TiAuAl intermetallic (P-62m) by MACE-MPA-0 (machine-learned potential) → bulk modulus 138 GPa